Simulation summary

When Zn₂Cd₄Se₂Te₃S (#1) (under biaxial strain of +1% in the (100) plane) is calculated with DFT (r2SCAN), the strain-induced change in total energy is 1.651 meV/atom and the average in-plane stress (tensile positive) is 0.899 GPa.

When Al₂In₃P₂As₃ (#44) (+1.5% shear, axes [100] and [001]) is calculated with DFT (PBEsol), the strain-induced change in total energy is 0.754 meV/atom and the shear stress is 0.649 GPa.

When InN (F-43m) (-2.4% uniaxial strain along [111]) is calculated with GFN1-xTB (tight binding), the strain-induced change in total energy is 2.919 meV/atom and the uniaxial stress (+ tensile, − compressive) is -2.249 GPa.

We ran PET-OMAD-S (machine-learned potential) on ordered Sn₀.₅Ge₀.₂₅Si₀.₂₅ (#160) (+3% equibiaxial strain in (0001), other strain components zero) and found that its strain-induced change in total energy is 19.07 meV/atom and its average in-plane stress (tensile positive) is 3.388 GPa.

When Cu₂Y₂Zn₂As₃P (#8) (under biaxial strain of -2% in the (001) plane) is calculated with DFT (r2SCAN), the strain-induced change in total energy is 6.025 meV/atom and the average in-plane stress (tensile positive) is -2.569 GPa.

When BaScGeF (P4/nmm) (-1% biaxial strain in the (110) plane) is calculated with DFT (r2SCAN), the strain-induced change in total energy is 1.352 meV/atom and the average in-plane stress (tensile positive) is -0.866 GPa.

When SnZnCdSe₄ (#82) (+2% equibiaxial strain in (001), other strain components zero) is calculated with PET-MAD-S 1.6 (machine-learned potential), the strain-induced change in total energy is 4.783 meV/atom and the average in-plane stress (tensile positive) is 1.328 GPa.

We ran DFT (PBEsol) on ordered InAs₀.₈Sb₀.₂ (#119) (uniaxial strain ∥ [001]: +0.8%) and found that its strain-induced change in total energy is 0.263 meV/atom and its uniaxial stress (+ tensile, − compressive) is 0.361 GPa.